First-principles data

* Rb2AgInCl6 double perovskite in Fm-3m: DD-r2SCANH computed energy gap 3.93 eV
* rhombohedral Sr₂IrNi in R3m: LDA computed energy gap 0.00 eV
* rhombohedral TiNBr in R-3m, cell parameters taken from ZrNBr: DD-r2SCANH+SOC computed energy gap 2.18 eV
* rhombohedral YTa₃Al₈ in R3m: r2SCAN+SOC computed energy gap 0.00 eV
* PtGe in Imm2, on the lattice of SnGe: rev-vdW-DF2 computed energy gap 0.00 eV [observed: unstrained PtGe (phase not stated): band gap 0 eV (a metal, no gap)]
* triclinic Zr₃CuAu₂Ga₃Sn₃ in P-1, -3% biaxial (010) strain at constant perpendicular cell length: HISS computed energy gap 0.00 eV
* monoclinic Zr₂N₂Se in C2/m: DD-RSH-CAM computed energy gap 1.17 eV
* trigonal Mg₂Zn₂S₃Te in P3m1: LDA (remark: doubtful: the gap is so narrow that the bands may be crossed or inverted) computed energy gap 0.04 eV
* monoclinic Au₂Al₂Se₃S in Pm: HSE06+D3 computed energy gap 2.45 eV
* AgPbSeF in P4/nmm, -1% biaxial strain in the (001) plane: r²SCAN computed energy gap 1.56 eV
* cubic Sr₂Pb in Fm-3m: GLLB-SC computed energy gap 1.15 eV
* monoclinic Sn₂HfGeN₄ in Cm: WC computed energy gap 1.20 eV